We ran MEAM (force field) on Fe4CoNi3 (Fmm2) (remark: not the ground state) and found that its incompressibility is 183 GPa.
When CrCd3 (Pm-3m) is calculated with PBEsol (remark: not the ground state), the incompressibility is 75 GPa.
We ran GFN1-xTB (tight binding) on Ge2C (C2221) and found that its incompressibility is 107 GPa.
We ran MACE-MPA-0 (machine-learned potential) on Ti2Cr2CN3 (Cmm2) and found that its incompressibility is 233 GPa.
We ran r²SCAN on CaAsP2 (P-1) and found that its incompressibility is 53 GPa.
When MgSc2SiO6 (R-3) is calculated with LDA, the incompressibility is 161 GPa.
We ran r²SCAN on TaNb2W4Ti (R-3m) and found that its incompressibility is 233 GPa.
When Zn3Bi2 (P-3m1) is calculated with MACE-MPA-0 (machine-learned potential), the incompressibility is 43 GPa.